First-principles data

Calculations on Ga3AlPN3 (space group Pm) (uniaxial strain ε = -0.8% along [100]) with r²SCAN yield a longest P–neighbour distance in the first coordination sphere of 2.268 Å and a mean strain normal to the load axis of 0.163 %. With r²SCAN, we obtain for WP2 (space group Cmc21) (biaxially strained by +1% in the (100) plane) a longest P–neighbour distance in the first coordination sphere of 2.172 Å and a perpendicular strain ε⊥ along the (100) normal of -0.594 %. Calculations on Rb2PdAsP (space group P21/m) (-1.2% biaxial strain in the (001) plane) with r²SCAN yield a longest P–neighbour distance in the first coordination sphere of 2.404 Å and a perpendicular strain ε⊥ along the (001) normal of 1.418 %. With HSE06, we obtain for CdP2 (space group Pna21) (-1.2% biaxial strain in the (001) plane) a longest P–neighbour distance in the first coordination sphere of 2.203 Å and a perpendicular strain ε⊥ along the (001) normal of 1.143 %. Calculations on Al3P2As (space group Imm2) (+1% biaxial strain in the (100) plane) with PBEsol yield a longest P–neighbour distance in the first coordination sphere of 2.387 Å and a perpendicular strain ε⊥ along the (100) normal of -0.620 %. With HSE06, we obtain for In3AlPAs3 (space group Pmm2) (pressure: 2 GPa) a longest P–neighbour distance in the first coordination sphere of 2.548 Å and a volumetric strain of -2.837 %.